{"formula": "a-InZnO (In:Zn = 5:1)", "case": "O atom (bonded to 2 In and 2 Zn; 2.48 Å from the defect) at interstitial H (charge -1; as H on metal; nearest metals In at 1.9 Å, In at 2.0 Å, In at 2.9 Å, Zn at 3.1 Å and Zn at 3.4 Å)", "xc": "DFT (r2SCAN)", "remark": "not checked against measurements; a learned potential made the glass; usually not the lowest form at this charge; without the cell's charged background, about 0.2 eV higher per unit of positive charge; with the core hole its sign may differ", "O 1s binding energy shift in the initial-state approximation, relative to the O mean in the pristine film [eV]": -0.23, "O 1s binding energy shift in the initial-state approximation, relative to the same atom without the defect [eV]": -0.18}
{"formula": "w-aluminum nitride", "case": "Ge_Al–H_i complex, charge +1, spin 1/2, about Cs symmetry, nucleus: N with 4 Al at 1.89 to 1.93 Å and 1 H at 2.10 Å, 2.1 Å from the atom with the most spin", "xc": "PBEsol on HSE06 geometries", "remark": "this charge is never the stable one", "a_iso(¹⁴N) [MHz]": 11.8, "¹⁴N anisotropic hyperfine constant b (A∥ = a + 2b) [MHz]": 3.64, "quadrupolar coupling constant C_Q for nitrogen-14 [MHz]": 0.25, "net unpaired spin inside the atomic Voronoi polyhedron [electrons]": 0.069}